First-principles data

[r2SCAN+rVV10] MoNi2ZnP3 (Pm): density ρ = 6.58 g/cc, energy relative to competing phases = 80 meV atom⁻¹, cohesive energy = 4.47 eV/atom, Fermi-level density of states = 0.30 per eV per atom
[DFT-r2SCAN] V2RuAg (Cmmm): density ρ = 8.93 g/cc, energy relative to competing phases = 267 meV atom⁻¹, cohesive energy = 4.64 eV/atom, Fermi-level density of states = 0.71 per eV per atom
[r2SCAN+U] Ni2TiSiO6 (C2/c): density ρ = 4.80 g/cc, energy relative to competing phases = 61 meV atom⁻¹
[DFT-r2SCAN] Ba3RuO5 (P4/mmm): density ρ = 7.02 g/cc, energy relative to competing phases = 281 meV atom⁻¹, cohesive energy = 5.08 eV/atom
[DFT-r2SCAN] Hf6Zr2C (P-3m1): density ρ = 11.16 g/cc, energy relative to competing phases = 39 meV atom⁻¹, cohesive energy = 6.58 eV/atom, Fermi-level density of states = 0.42 per eV per atom
[DFT-r2SCAN] LiYCo2Al2 (Imm2): density ρ = 4.64 g/cc, energy relative to competing phases = 131 meV atom⁻¹, cohesive energy = 3.96 eV/atom, Fermi-level density of states = 0.49 per eV per atom
[r2SCAN+rVV10] RhZrTe4 (P21/m): density ρ = 7.00 g/cc, energy relative to competing phases = 35 meV atom⁻¹, cohesive energy = 4.37 eV/atom, Fermi-level density of states = 0.28 per eV per atom
[DFT-r2SCAN] Ag2SiO3(O2) (C2/m): density ρ = 3.98 g/cc, energy relative to competing phases = 87 meV atom⁻¹, cohesive energy = 4.20 eV/atom